Q: What does PBEsol on HSE06 geometries give for a magnesium monovacancy (V$_{Mg}$) in periclase (MgO) (charge +2, spin 2, about D4h symmetry, nucleus: Mg with 6 O at 2.07 to 2.14 Å, 2.14 Å from the atom with the most spin, mean of 8 alike) (remark: HSE06, which gave the structure, may spread the hole too far; not a gapped ground state in this method; the isotropic part lacks core polarization)?
A: The ²⁵Mg isotropic hyperfine coupling constant is 0.75 MHz and the b(²⁵Mg) = (A∥ − a)/2 is -0.03 MHz.